First-principles data

When In3Te4 [R-3m] (uniaxial strain ∥ [1-100]: -0.75%) is calculated with rVV10, the lowest q = 0 optical phonon frequency ν_opt (minus sign if imaginary) is 13.28 cm-1.